compound  space group  system  functional  bond distance r_B–As (bond stretched most by the load, compressive strain 22%) [angstrom]  bond distance r_B–As (bond stretched most by the load, compressive strain 24%) [angstrom]  bond distance r_B–As (bond stretched most by the load, compressive strain 26%) [angstrom]  bond distance r_B–As (bond stretched most by the load, compressive strain 28%) [angstrom]  bond distance r_B–As (bond stretched most by the load, compressive strain 30%) [angstrom]
BAs  F-43m, #216  under uniaxial compression along [100], all other stress components relaxed  DFT (r2SCAN)  2.053  2.058  2.065  2.073  2.083